DFT results

## the reaction SiF2I* → SiFI* + F* on Ni/Si-terminated NiSi(111)
harmonic transition-state theory on rev-vdW-DF2 results
remark: this method missed its lab check on barriers; the surface itself rearranges; an adsorbate has partly split
lg(k_rev/s⁻¹) at 300 °C, site-normalised, unit coverages: 1.7

## oxygen vacancy after addition of 2 H in the near-interface region of Al2O3 (amorphous) on In2O3(001) (bixbyite), 2.4 Å deep in bixbyite-phase In2O3, relative to interface 1
HSE results
remark: one site in one model; the passivant doesn't stay bonded at the defect; a nearby site is lower; a lower state of another sort isn't counted; its depth differs with its charge; not checked against measurements
binding energy (positive if bound) relative to 2 separate atoms of interstitial H 7.3 Å into the bixbyite In2O3 (Fermi level at the VBM of bixbyite In2O3): -0.74 eV
binding energy (positive if bound) relative to 2 separate atoms of interstitial H 7.3 Å into the bixbyite In2O3 (Fermi level at mid-gap of bixbyite In2O3): -0.74 eV